Calculated properties

When BaAgTe2S4 [I-42m] is calculated with r2SCAN+rVV10, the Ag 4d partial density of states at the Fermi level per eV per Ag atom is 0.059, the Ba 5d partial density of states at the Fermi level per eV per Ba atom is 0.020, the Te 5s partial density of states at the Fermi level per eV per Te atom is 0.024, the Te 5p partial density of states at the Fermi level per eV per Te atom is 0.60 and the S 3p partial density of states at the Fermi level per eV per S atom is 0.18.
When La3Co4Si4 [Immm] is calculated with r2SCAN meta-GGA, the ρλ product along the least favorable axis is 130 ×10⁻¹⁶ Ω m².
When UNiAs2 [P4/nmm] is calculated with HSE06 hybrid DFT, the calculated E_gap is 0.0 eV.
When K2NaLiSe2 [Ibam] is calculated with r2SCAN+rVV10, the calculated smallest direct gap is 2.94 eV.
We ran r2SCAN+U on LiCu(SO4)(OH) [P21/m] and found that its mean atomic volume is 11 A^3/atom.
We ran r2SCAN meta-GGA on Y3TiGa12 [P4/mmm] and found that its E_f is -0.5 eV/atom.
We ran r2SCAN+rVV10 on C9H7NS2 [P2_1/c] and found that its mean Bader effective charge Q_B of C is 0.01 e, its mean Bader effective charge Q_B of H is 0.13 e, its mean Bader effective charge Q_B of N is -1.32 e and its mean Bader effective charge Q_B of S is 0.15 e.
We ran r2SCAN meta-GGA on Pt19Ge12 [C2] and found that its occupation n_5d per Pt atom is 9.0, its centre of gravity of the occupied Pt 5d states with respect to the Fermi energy is -3.67 eV, its occupation n_4s per Ge atom is 1.5, its centre of gravity of the occupied Ge 4s states with respect to the Fermi energy is -9.52 eV, its occupation n_4p per Ge atom is 2.7 and its centre of gravity of the occupied Ge 4p states with respect to the Fermi energy is -4.67 eV.